DFT results

## MgNbRh2 (I4/mmm)
DFT-r2SCAN results
resistivity times mean free path along worst axis: 55.7 ×10⁻¹⁶ Ω m²

## Ga2TeS4 (I4/m)
r2SCAN+rVV10 shifted to the HSE06 gap results
onset of direct absorption at 1 per μm: 3.03 eV
calculated onset above band gap: 0.45 eV
onset of direct absorption at 10 per μm: 3.20 eV
direct absorption at 589 nm: 0.00 per μm
efficiency of an ideal solar cell 0.5 μm thick by direct absorption: 3.5 %